First-principles data

BaSnF6 (barium hexafluorostannate) (R-3), (11-20) surface plane, against: Si; band alignment (HSE06, as a correction to r2SCAN+rVV10); HSE06 conduction band offset at the most stable surface relative to Si: 1.07 eV; HSE06 valence band offset Ev(Si) − Ev(material) for the most stable surface: 5.64 eV; minimum band offset relative to silicon (HSE06): 1.07 eV
LiCa2Mg12Ni4AlO20 (001) surface (C2/m), against: Si; band alignment (HSE06, as a correction to r2SCAN+U+rVV10); HSE06 conduction band offset at the most stable surface relative to Si: 4.44 eV; HSE06 valence band offset Ev(Si) − Ev(material) for the most stable surface: -0.56 eV; minimum band offset relative to silicon (HSE06): -0.56 eV
MgSnF6 (P-31c), (10-10) surface, against: Si; band alignment (HSE06, as a correction to r2SCAN+rVV10) (remark: about 1.3 eV less on a face of like energy); HSE06 conduction band offset at the most stable surface relative to Si: 0.41 eV; minimum band offset relative to silicon (HSE06): 0.41 eV
Rb2TeO3 (rubidium tellurite) (P21/c), (100) surface plane, against: Si; band alignment (HSE06, as a correction to r2SCAN+rVV10); HSE06 conduction band offset at the most stable surface relative to Si: 4.42 eV; HSE06 valence band offset Ev(Si) − Ev(material) for the most stable surface: -0.47 eV; minimum band offset relative to silicon (HSE06): -0.47 eV
K2Na2Bi2Si2O7(CO3)2 (001) surface (C2), against: Si; band alignment (HSE06, as a correction to r2SCAN+rVV10); HSE06 conduction band offset at the most stable surface relative to Si: 3.83 eV; HSE06 valence band offset Ev(Si) − Ev(material) for the most stable surface: -0.13 eV; minimum band offset relative to silicon (HSE06): -0.13 eV
GaVI2Br (010) surface (Cmcm), against: Si; band alignment (HSE06, as a correction to r2SCAN+rVV10); HSE06 conduction band offset at the most stable surface relative to Si: 1.90 eV; HSE06 valence band offset Ev(Si) − Ev(material) for the most stable surface: -0.23 eV; minimum band offset relative to silicon (HSE06): -0.23 eV